Computed values

Q: What does r2SCAN+SOC give for Sn₂Ge₃C (space group P3m1)?
A: The DOS near EF (about ±0.2 eV) is 0.082 states/eV per atom.